Calculated properties

## (101)-oriented Sr₂Sb₂Te surface in I4/mmm, tetragonal, thickness t = 12.5 Å
DFT (r2SCAN) results
electron affinity (EA): 2.51 eV

## Cs2BaCd2Te4 in C2/m, (010) surface, 4.7 Å film
DFT (PBEsol) results
electron affinity (EA): 2.31 eV

## Al2B2P3Sb in R3m, (11-20) surface, 7.3 Å film
DFT (r2SCAN) results
electron affinity (EA): 4.41 eV

## Mg₂SeI₂ in P3̄m1, trigonal, ultrathin sheet, layer count 2
r2SCAN+D3(BJ) results
electron affinity (EA): 3.27 eV

## scandium gold oxide (Sc₃AuO₆) in P1̄, triclinic, (100) face, thickness t = 9.6 Å
hybrid DFT (HSE06) results
electron affinity (EA): 2.89 eV

## ZrO₂ (zirconium dioxide) in C2/m, monoclinic, (010) face, thickness t = 16.3 Å
hybrid DFT (HSE06) results
electron affinity (EA): 2.09 eV
experiment: ZrO2 (phase not stated): electron affinity = 2.4 eV

## tantalum titanium oxide (Ta₂TiO₆) in P4₂/mnm, tetragonal, (001) face, thickness t = 4.4 Å
DFT (PBEsol) results
electron affinity (EA): 3.45 eV

## barium copper bismuth selenide (BaCuBiSe₃) in P2₁/m, monoclinic, (010) face, thickness t = 6.2 Å
N12 results
electron affinity (EA): 3.04 eV

## strontium lead fluoride (SrPb₂F₆) in Immm, orthorhombic, (001) face, thickness t = 12.4 Å
hybrid DFT (HSE06) results
electron affinity (EA): 1.62 eV

## (101)-oriented TlAlPo₂ surface in I4/mcm, tetragonal, thickness t = 8.1 Å
HSE12 results
electron affinity (EA): 3.33 eV

## BaMgAsH in P4/nmm, (101) surface, 11.9 Å film
r2SCAN+D3(BJ) results
electron affinity (EA): 3.04 eV

## CaOBr, ultrathin sheet
DFT (r2SCAN) results
electron affinity (EA): 4.36 eV

## W₂S₃Se in Pc, monoclinic, ultrathin sheet, layer count 2
HSE06+D3 results
remark: doubtful
electron affinity (EA): 3.35 eV

## francium sodium aluminum chloride (Fr₂NaAlCl₆) in Fm3̄m, cubic, (110) face, thickness t = 14.6 Å
DFT (PBEsol) results
electron affinity (EA): 2.83 eV

## Ge2HfTiO6 in R3m, (11-20) surface, 8.4 Å film
hybrid DFT (HSE06) results
electron affinity (EA): 2.40 eV

## (110)-oriented intermetallic Sr₂MgBi₂ surface in Cmc2₁, orthorhombic, thickness t = 14.1 Å
DFT (PBEsol) results
electron affinity (EA): 2.58 eV

## (100)-oriented In₂GeSTe₂ surface in I4mm, tetragonal, thickness t = 8.4 Å
vdW-DF2 results
electron affinity (EA): 4.56 eV

## (010)-oriented InGa₂As₂Sb surface in Cm, monoclinic, thickness t = 4.2 Å
DFT (r2SCAN) results
electron affinity (EA): 3.62 eV

## LiSrBi in Pnma, (100) surface, 8.1 Å film
hybrid DFT (HSE06) results
electron affinity (EA): 3.19 eV

## Ag2CdSiS3Te in Cm, (010) surface, 15.7 Å film
hybrid DFT (HSE06) results
electron affinity (EA): 4.07 eV

## SrTeO₄ (strontium tellurate) in Pbcn, orthorhombic, (001) face, thickness t = 7.6 Å
TASK results
electron affinity (EA): 3.16 eV

## AgF₃ (silver trifluoride) in Pnma, orthorhombic, (001) face, thickness t = 8.4 Å
hybrid DFT (HSE06) results
remark: doubtful
electron affinity (EA): 8.93 eV

## CsThS2F in P21/m, (010) surface, 4.2 Å film
DFT (PBEsol) results
electron affinity (EA): 2.19 eV

## R-Nb2O5 in C2/m, (010) surface, 9.6 Å film
r2SCAN+D3(BJ) results
electron affinity (EA): 3.97 eV
experiment: Nb2O5 (phase not stated): electron affinity = 4.25 eV (from conduction band minimum versus vacuum)

## (100)-oriented Ga₄NPAs₂ surface in I4̄2m, tetragonal, thickness t = 10.6 Å
hybrid DFT (HSE06) results
electron affinity (EA): 4.13 eV

## cadmium tin oxide (CdSn₅O₆) in Pm, monoclinic, ultrathin sheet, layer count 2
PBEsol+D3(BJ) results
remark: doubtful
electron affinity (EA): 3.46 eV

## scheelite-type CaMoO4 in I41/a, (001) surface, 11.3 Å film
HSE06@PBE results
electron affinity (EA): 3.37 eV

## Be2Y2SiO7 in P-421m, (100) surface, 7.3 Å film
DFT (r2SCAN) results
electron affinity (EA): 1.22 eV

## HfZrS₂Se₂ in P2₁/m, monoclinic, ultrathin sheet, 1 monolayer
MS1 results
electron affinity (EA): 5.06 eV

## ZrS₂ (zirconium disulfide), (001) slab, film thickness ~13 Å
HISS+SOC results
electron affinity (EA): 5.17 eV

## (112̄0)-oriented MgY₂GeO₆ surface in R3̄, rhombohedral, thickness t = 10.8 Å
DFT (r2SCAN) results
electron affinity (EA): 2.55 eV

## Sn₂Ge₂S₃Se₅ in Pm, monoclinic, ultrathin sheet, layer count 2
HSE06+D3 results
remark: doubtful
electron affinity (EA): 5.54 eV